NbOI2-type NbOBr2 monolayer, under +2% uniaxial strain along the chain axis, halide-bridged axis clamped, relaxed from polar starting geometry by HSE06 on r²SCAN+rVV10 geometries (remark: not checked against measurements) -> 2D in-plane polarisation 184 pC/m, mean effective charge of a metal cation over its polar off-centre shift 8.9 e
SnS-type GeTe monolayer, after relaxation of an initially polar structure by HSE06 on r²SCAN+rVV10 geometries (remark: not checked against measurements) -> 2D in-plane polarisation 376 pC/m, mean effective charge of a metal cation over its polar off-centre shift 6.3 e